{"compound": "monoclinic (P21/c) Hf0.5Zr0.5O2 with Ca on 3.12% of the cation sites and W on 3.12% of the cation sites", "system": "stress-free, one quasi-random Hf15Zr15CaWO64 cell", "method": "r2SCAN+rVV10", "remark": "not checked against measurements", "calculated E_gap (counting any defect levels) [eV]": 2.7}
{"compound": "an α-In2Se3-type monolayer of GaInS3 (S-Ga-S-In-S from the bottom)", "system": "the polar form is the one with its fourfold metal below, in the reversed form with its fourfold metal above, on the polar form's lattice", "method": "HSE06 on r2SCAN+rVV10 geometries", "remark": "not checked against measurements", "calculated E_gap [eV]": 2.5}
{"compound": "wurtzite GaN with 4.17% Be and 4.17% Sn on the cation sublattice", "system": "stress-free, one quasi-random Ga44Be2Sn2N48 cell, uniform polarization reversal through the layered hexagonal structure", "method": "HSE06 on r2SCAN+rVV10 geometries", "calculated E_gap (at the transition state) [eV]": 2.6}
{"compound": "polar orthorhombic (Pca21) ZrO2 with Y on 3.12% of the cation sites and H on 1.56% of the anion sites", "system": "stress-free, one quasi-random Zr31YO63H cell", "method": "r2SCAN+rVV10", "remark": "not checked against measurements", "calculated E_gap (counting any defect levels) [eV]": 4.4}
{"compound": "ZrO2 (polar orthorhombic Pca2₁) doped with Pr on 6.25% of the cation sublattice and charge-balanced by vacancies on 1.56% of O sites", "system": "stress-free, one quasi-random Zr30Pr2O63 cell", "method": "HSE06 on r2SCAN+rVV10 geometries", "remark": "not checked against measurements; 4f levels left out", "calculated E_gap (counting any defect levels) [eV]": 4.8}
{"compound": "Hf0.75Zr0.25O2 (polar orthorhombic Pca2₁) doped with La on 12.5% of the cation sublattice and charge-balanced by vacancies on 3.12% of O sites", "system": "stress-free, one quasi-random Hf21Zr7La4O62 cell, lowest unconstrained path found for polarization reversal in 32 formula units", "method": "HSE06 on r2SCAN+rVV10 geometries", "calculated E_gap (at the transition state) [eV]": 5.2}
{"compound": "wurtzite AlN with 16.7% Zn and 16.7% Ti on the cation sublattice", "system": "(0001) film at +1% biaxial strain, one quasi-random Al32Zn8Ti8N48 cell, uniform polarization reversal through the layered hexagonal structure", "method": "HSE06 on r2SCAN+rVV10 geometries", "calculated E_gap (at the transition state) [eV]": 1.4}
{"compound": "HfO2 in the tetragonal P42/nmc phase with 6.25% strontium and 6.25% molybdenum substitution on the cation sublattice", "system": "stress-free, one quasi-random Hf28Sr2Mo2O64 cell", "method": "HSE06 on r2SCAN+rVV10 geometries", "remark": "not checked against measurements; the tetragonal cell is distorted, and is tetragonal only on average", "calculated E_gap (counting any defect levels) [eV]": 3.4}
{"compound": "polar orthorhombic (Pca21) HfO2 with Y on 3.12% of the cation sites and P on 3.12% of the cation sites", "system": "stress-free, one quasi-random Hf30YPO64 cell, uniform polarization reversal with oxygen crossing the cation planes, through Pbcm", "method": "HSE06 on r2SCAN+rVV10 geometries", "calculated E_gap (at the transition state) [eV]": 5.5}
{"compound": "zinc blende Zn0.67Mg0.33O with La on 8.33% of the cation sites and compensating vacancies on 4.17% of the cation sites", "system": "stress-free, one quasi-random Zn26Mg16La4O48 cell", "method": "r²SCAN", "remark": "the same calculation in HSE06 missed its lab check", "calculated E_gap (counting any defect levels) [eV]": 2.2}
{"compound": "Hf0.5Zr0.5O2 (polar orthorhombic Pca2₁) doped with Sr on 3.12% of the cation sublattice and charge-balanced by vacancies on 1.56% of O sites", "system": "clamped to the polar phase's (001) plane at 0% biaxial strain, in its own lowest orientation, one quasi-random Zr16Hf15SrO63 cell", "method": "HSE06 on r2SCAN+rVV10 geometries", "remark": "not checked against measurements", "calculated E_gap (counting any defect levels) [eV]": 5.2}
{"compound": "periodic (101) heterostructure of rutile-structured TiO2 and GeO2", "system": "3 and 1 cation planes in turn, stress-free, space group P21/c", "method": "HSE06 on r2SCAN+rVV10 geometries", "remark": "not checked against measurements", "calculated E_gap [eV]": 3.5}
{"compound": "ferroelectric orthorhombic HfO2 (space group Pca21) with 3.12% of the anion sites occupied by N and 3.12% by H", "system": "stress-free, Hf32O60N2H2 cell, uniform polarization reversal with the polar and spacer layers swapping roles", "method": "HSE06 on r2SCAN+rVV10 geometries", "remark": "another path to the same state is lower", "calculated E_gap (at the transition state) [eV]": 5.3}
{"compound": "HfO2 (polar orthorhombic Pca2₁) doped with Sc on 6.25% of the cation sublattice and charge-balanced by vacancies on 1.56% of O sites", "system": "clamped to the polar phase's (111) plane at -2% biaxial strain, in its own lowest orientation, one quasi-random Hf30Sc2O63 cell", "method": "HSE06 on r2SCAN+rVV10 geometries", "remark": "not checked against measurements", "calculated E_gap (counting any defect levels) [eV]": 5.0}
{"compound": "Y-doped layered hexagonal AlN (33.3% of cation sites, layers held flat)", "system": "clamped to the wurtzite phase's (0001) plane at 0% biaxial strain, one quasi-random Al32Y16N48 cell", "method": "HSE06 on r2SCAN+rVV10 geometries", "remark": "this method missed its lab check", "calculated E_gap (counting any defect levels) [eV]": 2.8}
{"compound": "(Y, Nb) co-doped SrZrO3 perovskite (1 Y and 1 Nb on Zr sites per 8 f.u.)", "system": "lowest arrangement found, stress-free, space group P-1", "method": "HSE06 on r2SCAN+rVV10 geometries", "remark": "not checked against measurements", "calculated E_gap [eV]": 4.4}